At the HSE06 ΔSCF on r2SCAN geometries level, an O atom (neighbours Ga at 1.85 Å (which has 4 O), Ga at 1.86 Å (4 O), Zn at 1.95 Å (4 O); 3.64 Å from the defect) at an O vacancy holding two H (charge 0; as two H on metals; the missing O was bonded to 1 Ga and 3 Zn; nearest metals Ga at 1.6 Å, Zn at 2.1 Å, Zn at 2.2 Å, Zn at 2.7 Å and Zn at 3.4 Å) in amorphous InGaZnO_x (In/Ga/Zn molar ratio 1/3/6) (remark: not checked against measurements; a learned potential made the glass) shows an O 1s core-level shift (CLS) from the mean O binding energy in the pristine film of 0.37 eV.

According to DD-PBE0 on HSE06 geometries, the gold-aluminum pair (Au_Si–Al_Si) in Si-I (q = 0, S = 1, approx. C3v) (remark: the ground state is unsure) has a total spin population on the Al atoms of 0.03 electrons, a total spin population on the Au atoms of 0.29 electrons and a total spin population on the Si atoms of 1.68 electrons.

According to ωB97M-V/SMD//B3LYP-D4, water-induced Ti–O bond scission in aqueous Ti(OH)3-OTi(OH)3 (a molecular model of TiO2) (hydrolyzed in pure water, 4 more waters included explicitly) (remark: this method missed its lab check; the metal has fewer neighbors than in many solids, so may react far more easily than its film; the metal may hold too few waters; ωB97M-V's barriers on metals are below measured ones; forms with a further bridge, which can be much lower, were left out) has a contribution of the gas-phase electronic energy to Δ‡G at T = 25 °C of 38.7 kJ/mol, a continuum solvation component of the Gibbs free energy barrier at 25 °C of -8.5 kJ/mol, a zero-point component ΔE_ZPE of the Gibbs activation energy at 25 °C of 7.5 kJ/mol, a finite-temperature enthalpy correction to the Gibbs free energy barrier (without ZPVE) at 25 °C of -4.2 kJ/mol and a -TΔS term in the Gibbs free energy barrier at 25 °C of 7.2 kJ/mol.

According to DD-PBE0 on HSE06 geometries, a substitutional osmium impurity at the zinc site (Os_Zn) in wurtzite ZnO (space group P6_3mc) (charge +1, spin 3/2, about Cs symmetry, nucleus: O with 3 Zn at 1.95 to 2.07 Å and 1 Os at 1.96 Å, 1.96 Å from the atom with the most spin, mean of 2 alike) (remark: the ground state is unsure) has a ¹⁷O isotropic hyperfine coupling constant of -10.4 MHz, an A_dip(¹⁷O) (A∥ = A_iso + 2A_dip) of 3.84 MHz and an integrated spin magnetization in the atom's Voronoi volume of 0.191 electrons.

At the harmonic transition-state theory on rev-vdW-DF2 level, SiH2Cl2* dissociation to SiHCl2* and H* on the Co/Si-terminated CoSi(100) surface at a preadsorbed CH2CHCH2 coverage of 3.4 nm⁻² (A = 1.17 nm²) (remark: this method missed its lab check on clean surfaces' barriers; the layer rearranges into a higher form than its reference, and a lower one may exist) shows a log10 of the reverse rate constant in s⁻¹ at 300 °C, per site at unit coverages of 11.2 and a log10 of the unblocked reaction probability per gas-surface encounter at 300 °C (no blocking by the layer) of 0.0.

According to HSE06 hybrid DFT, substitutional N on an O site near the amorphous Al2O3/amorphous InGa3Zn2O8 interface (1.2 Å into the amorphous Al2O3 from interface 1, at a site bonded to 2 Al + 1 Ga, Fermi level at the VBM of amorphous InGa3Zn2O8, against N2 molecules and O2 molecules) (remark: one site in one model; includes a wider rearrangement of the stack; not converged with the cell's size; not checked against measurements) has a formation energy for a defect charge of +5 of -2.61 eV.

According to DFT (PBEsol), the band of the Si-O stretch of OH bonded to Si (mixed with the bend of OH bonded to Si; motion of the slab's own bonds; the lower in wavenumber of 2 such; 2 modes per cell) at the reacting site after the step O-Hf(C5H5)(OH)2* + H2O → O-Hf(OH)3* + CpH (earlier: HfCp(NMe2)3 binds at O-H and loses NMe2 as HNMe2, then H2O replaces the grafted group's NMe2 with OH, releasing HNMe2 (twice)) on α-cristobalite SiO2(101) with a single-silanol density of 4.9 nm⁻² (simulation cell of 1.6 nm²) (remark: not checked against measurements; the product may have lower forms) has an infrared band strength per cell for out-of-plane polarisation of 160 km/mol.

According to PBEsol on r2SCAN geometries, the recoil ejection of Cl from the surface of originally bare monoclinic HfO2(-111) to which HCl has been added at 0.8 per nm² (T = 0 K, cell area A = 1.31 nm², outward recoil ⊥ surface, outermost Cl bound to 3 substrate Hf atoms) (remark: not checked against measurements) has a single-point removal energy of neutral Cl with no geometry optimization of 5.59 eV.

At the HSE06 on r2SCAN geometries level, a Ga atom (neighbours O at 1.87, 1.92, 1.96 and 2.01 Å; nearest metal Zn at 2.76 Å; 2.02 Å from the defect) with the most spin in its sphere at an O vacancy with one H 2.6 Å away (charge 0; as H on metal; the missing O was bonded to 1 Ga and 3 Zn; the metals nearest to the vacant site are Ga at 2.0 Å, Zn at 2.3 Å, Zn at 2.6 Å, Zn at 2.8 Å and Zn at 3.3 Å) in a-InGaZnO4 at a low density of 5.53 g/cm³ (remark: a learned potential made the glass; the structure isn't a minimum in HSE06; it may ionize in a larger cell; this form is never the stable one in HSE06) shows a s-channel spin population in the atom's projector augmented-wave sphere of 0.077 electrons, a p-electron spin moment of the atom within its PAW sphere of 0.060 electrons and a d contribution to the atomic spin moment inside the PAW sphere of 0.010 electrons.

According to ωB97M(2) with measured sublimation enthalpies and rev-vdW-DF2's formation energy of the solid, the reaction Ti(CH3)Cl3(g) + Si2Cl6(g) + 5 H2(g) → TiSi2(s) + CH4(g) + 9 HCl(g) (remark: the same calculation in ωB97M-V missed its lab check) has a reaction enthalpy at 298 K of 4.89 eV.

According to HSE06 on r2SCAN geometries, an O atom (bonded to 3 In and 1 Ga; 3.21 Å from the defect) at an O vacancy (charge +2; the missing O was bonded to 2 In and 1 Ga; nearest metals Ga at 2.1 Å, In at 2.4 Å, In at 2.4 Å, Zn at 2.9 Å and In at 3.5 Å) in amorphous InGaZnO_x (In/Ga/Zn molar ratio 10/1/1) (remark: such values missed their lab check; a learned potential made the glass) has a ¹⁷O quadrupolar coupling constant C_Q of -4.19 MHz.

According to r2SCAN ΔSCF on r2SCAN+rVV10 geometries, a C atom (bonded to 3 H and C; one of 3 alike) of intact adsorbed GaEt3 on bare anatase TiO2(101) (coverage 0.86 per nm²) (remark: not checked against measurements) has a C 1s core-level shift (CLS) referenced to the C atom with 3 H and one C as neighbors in an isolated GaEt3 molecule of -0.80 eV, an initial-state part of the C 1s shift (relative to C bonded to 3 H and C in gaseous GaEt3) of 0.58 eV and a ΔBE_fs of C 1s referenced to C bonded to 3 H and C in gaseous GaEt3 of -1.38 eV.

According to r2SCAN with HSE06 band edges, Ni on Ti's site in tetragonal PbTiO3 (space group P4mm) (remark: this method missed its lab check on levels) has a zero-phonon transition energy for electron capture by the q = -1 defect of 2.37 eV, a Franck–Condon shift for electron capture at charge -1 of 0.78 eV, a mean phonon energy Eph for capture of an electron by the -1 charge state of 60 meV, a lower bound on the Huang–Rhys factor S for electron capture in charge state -1 of 13.0, a classical barrier for nonradiative electron capture in the -1 charge state of 0.81 eV and a full width at half maximum of the emission band at 300 K for electron capture at charge -1 of 0.56 eV.

According to RPBE on r2SCAN+rVV10 geometries, a ferroelectric Pca2_1 Hf0.5Zr0.5O2(001) film sandwiched between W(110) electrodes under short-circuit conditions (8 cation planes, ordered alloy, bcc W strained to the film, abrupt single-domain model, polarization relative to cubic fluorite, pointing from bottom to top, one extra O atom between cation planes 1 and 2 from the bottom, one per 79 Å², neutral cell) (remark: not checked against measurements) has an energy to add one O relative to O2 at 0 K, uncorrected of -0.57 eV.

At the CCSD(T)//ωB97X-D3(BJ) level, the gas-phase dissociative electron attachment e⁻ + HfCp(NH2)2 → HfCp(NH2)⁻ + NH2 (remark: not checked against measurements) shows an Eth (thermochemical, 0 K) of 3.96 eV.

At the r2SCAN+rVV10 level, the ligand transfer F* + TiCl4 → Cl* + TiFCl3, which hands Cl to a top Al atom (originally bonded to 3 O and 3 F; already with 2 Cl in place of as many F) on fluorinated α-Al2O3(0001), with 15.3 F per nm² (1.37 nm² cell) shows a zero-point correction to the adsorption energy before reaction of 0.01 eV.

At the r2SCAN meta-GGA level, an O atom (bonded to 1 In and 2 Ga; to 1 In, 1 Ga and 1 Zn without the defect; 1.41 Å from the defect) at interstitial H (charge -1; as a hydroxyl; nearest metals Ga at 2.3 Å, Ga at 2.5 Å, Ga at 2.5 Å, Ga at 2.9 Å and In at 3.3 Å) in amorphous InGaZnO_x (In/Ga/Zn molar ratio 1/4/1) (remark: such values missed their lab check; a learned potential made the glass; metals trap two of the electrons, and in HSE06 such forms are almost never as stable as charge +1; includes a lasting rearrangement of the glass) shows a ¹⁷O quadrupolar coupling constant C_Q of -3.11 MHz and a quadrupolar asymmetry of 0.37.

According to LAK on r2SCAN geometries, a Zn atom (bonded to 4 O; 3.49 Å from the defect) at an O vacancy with one H 4.2 Å away (charge -1; as H on metal; the missing O was bonded to 1 In and 3 Zn; the metals nearest to the vacant site are Ga at 1.5 Å, In at 1.8 Å, Zn at 2.5 Å, Zn at 2.6 Å and Zn at 3.3 Å) in amorphous InGaZnO_x (In/Ga/Zn molar ratio 1/1/4) (remark: such values missed their lab check; a learned potential made the glass; metals trap two of the electrons, and in HSE06 such forms are almost never as stable as charge +1) has a QCC C_Q for Zn-67 of 14.1 MHz.

At the ωB97M-V//ωB97X-D3(BJ) level, the gas-phase metathesis (C5H5)2MoH2 + TiCl4 → (C5H5)2MoHCl + TiHCl3 (remark: not checked against measurements) shows a heat of reaction ΔH at 298 K of 99.7 kJ/mol, a Gibbs free energy of reaction at 100 °C and 1 bar of 92.9 kJ/mol, a Gibbs free energy of reaction at 200 °C and 1 bar of 91.2 kJ/mol, a Gibbs free energy of reaction at 300 °C and 1 bar of 89.5 kJ/mol and a Gibbs free energy of reaction at 400 °C and 1 bar of 87.8 kJ/mol.

According to HSE06 hybrid DFT, a carbon-vacancy complex (V_Ge–C_Ge) in diamond-cubic Ge (ground-state configuration in each charge state) (remark: the spin is unsure) has an ε(-1/-2) − E_VBM at ΔV/V = -1.5% (hydrostatic) of 0.456 eV, an ε(-1/-2) − E_VBM at ΔV/V = +1.5% (hydrostatic) of 0.468 eV, a defect level (-1/-2) above Ev with -2% biaxial strain in the (001) plane, in the energetically preferred orientation of 0.246 eV, a defect level (-1/-2) above Ev with +2% biaxial strain in the (001) plane, in the energetically preferred orientation of 0.236 eV, an ε(-1/-2) − E_VBM for the lowest-energy orientation under [110] uniaxial stress at -1% strain of 0.349 eV and an ε(-1/-2) − E_VBM for the lowest-energy orientation under [110] uniaxial stress at +1% strain of 0.422 eV.

According to LAK on r2SCAN geometries, an O atom (bonded to 3 Ga; 3.50 Å from the defect) at interstitial H (charge +1; as a hydroxyl; nearest metals Ga at 2.5 Å, Ga at 2.5 Å, Ga at 2.8 Å, Zn at 3.1 Å and Zn at 3.3 Å) in amorphous Ga-Zn oxide (Ga:Zn = 5:1) (remark: such values missed their lab check; a learned potential made the glass) has a ¹⁷O quadrupolar coupling constant C_Q of 6.00 MHz.

According to RPBE//r2SCAN+rVV10, the reaction H2S(g) → S(surface) + H2(g) on initially clean Au(100) after adsorption of 8.9 S atoms per nm² (cell area 1.34 nm²) (remark: r2SCAN+rVV10 missed its lab check; a rebuilt layer, which a real surface needn't reach) has a mean ΔE_rxn from zero up to this coverage of 0.18 eV.

At the PBE0-D3(BJ) on r2SCAN+rVV10 geometries level, the reaction Ge-O + HCl → Ge-Cl + H-O of one molecule with one Ge-O bond in glassy GeO2 (for one 1.75 Å Ge–O bond chosen for its low-energy transition state, attacked Ge coordinated by 4 O, leaving O by 2 Ge, Ge–O–Ge angle 119°) (remark: not checked against measurements; a learned potential made the glass) shows an initial-state energy (molecule next to the bond) referenced to the free gas and the bare glass of -0.44 eV.

According to DD-r2SCAN, the vacancy-titanium pair (V_O–Ti_Hf) in HfSiO4 (space group I4_1/amd) (ground-state configuration in each charge state) (remark: not checked against measurements) has a min eig(Pij), elastic dipole tensor, q = +2, EF − E_VBM = 0 (positive for expansion) of -15.5 eV, a middle principal elastic dipole moment at charge +2, Fermi level at VBM (sign convention: positive expands the crystal) of -7.0 eV and a largest principal value of the elastic dipole tensor in charge state +2 with the Fermi level at the VBM (positive for lattice expansion) of 6.3 eV.

According to B3LYP-D4/C-PCM with 12 explicit outer waters, [Hf(C4H5NO4)(OH)2(H2O)3]⁰(aq) (dodecahedral, singlet, ligand bound by 1 amine N and 2 carboxyl O; ligand, in any protonation state: iminodiacetate) has a mean Hf–O_carboxyl distance of 2.174 Å, a mean coordination bond length ⟨Hf–N(amine)⟩ of 2.453 Å, an average Hf–OH bond length of 2.100 Å, a ⟨r(Hf–OH2)⟩ of 2.336 Å, a number of H-bonds donated by the solute to the outer waters of 8 and a count of accepted hydrogen bonds from outer-sphere water of 7.

At the G0W0@ωB97X-D3(BJ)//ωB97X-D3(BJ) level, gaseous P(SiH3)3 (name: tris(silyl)phosphine) shows an ionization energy of occupied level 7, counted from the highest, degenerate levels grouped of 18.0 eV.

At the rev-vdW-DF2 on r2SCAN+rVV10 geometries level, one S atom on free-standing monolayer h-BN with a Stone-Wales defect (the relaxed defect's two sides differ, and one is called the upper) (remark: r2SCAN+rVV10 missed the one such barrier measured; bonds of the sheet break open; new bonds form within the sheet; leaves out a step that changes one of the sheet's bonds; the atom heals the defect; only between two bound sites, not for getting free; partly strain, at r2SCAN+rVV10's lattice constant) shows a permeation barrier from above, referenced to the landing site of 2.03 eV and a barrier to pass through the sheet from where it lands, from below of 2.03 eV.

According to r2SCAN-D4/SMD//B3LYP-D4, splitting of SiF3–CH3 (a cluster mimicking low-k organosilica) at the Si–C bond by F⁻ in water (no further explicit waters, etchant at 1 mol/L, associative path) (remark: this method missed its lab check; rough, as its top isn't a saddle; B3LYP-D4 and ωB97M-V disagree, so the saddle may be misplaced; with so few waters the barrier may be far off) has a lg(k/s⁻¹) per bond from Eyring theory at 25 °C and c(etchant) = 1 mol/L of -29.3.

At the B2GP-PLYP-D3(BJ)//ωB97X-D3(BJ) level, gaseous Si(OMe)3(dmae) (name: (2-dimethylaminoethoxy)trimethoxysilane) (remark: not checked against measurements) shows a vertical ionisation energy (VIE) of 8.15 eV and an ionization energy (adiabatic) of 7.23 eV.

According to PBE0-D3(BJ)/SMD//B3LYP-D4, the aqueous cleavage of the Si-Ge bond of SiH3-GeH3 (a cluster model of SiGe) by acid hydrolysis with H3O⁺ (3 further explicit waters, etchant at 1 mol/L, direct path with no adduct) (remark: this method missed its lab check; probably too high, as the hydronium must stay beside the bond; ωB97M-V's barriers for Ge and SiGe are far above those from measured etch rates) has a ΔG‡ at 25 °C (maximum rise in G from the reactants or any prior minimum) of 155.6 kJ/mol and a lg(k/s⁻¹) per bond from Eyring theory at 25 °C and c(etchant) = 1 mol/L of -14.5.

At the non-spin-polarized r2SCAN+rVV10//rev-vdW-DF2 level, CH2OH* → CH2* + OH* on Ir(100) (remark: the same calculation in rev-vdW-DF2 missed its lab check; these minima needn't be the lowest) shows a forward activation energy from the local minimum immediately preceding the transition state of 0.602 eV and an intrinsic reverse barrier from the local minimum adjoining the transition state on the product side of 1.406 eV.

At the r2SCAN meta-GGA level, non-polar orthorhombic (Pbcn) HfO2 with Al on 9.38% of the cation sites and V on 9.38% of the cation sites (stress-free, one quasi-random Hf26Al3V3O64 cell) (remark: not checked against measurements) shows a shortest cell edge in the pseudocubic setting of 4.830 Å, an intermediate axis length of the pseudocubic unit cell of 5.128 Å and a longest pseudocubic lattice parameter of 5.680 Å.